DFT results

## marcasite RuP<sub>2</sub>
r2SCAN+rVV10 results
volumetric mass density: 6.23 g/cm^3
cohesive energy per atom: 5.30 eV atom⁻¹
measured: density 6.256 g/cm³ (loellingite, 298 K)

## Ag<sub>2</sub>ScCl<sub>7</sub> (P-1, #2)
r2SCAN+rVV10 results
volumetric mass density: 3.47 g/cm^3
E<sub>hull</sub> (compound itself excluded from the hull): 24 meV atom⁻¹
cohesive energy per atom: 3.30 eV atom⁻¹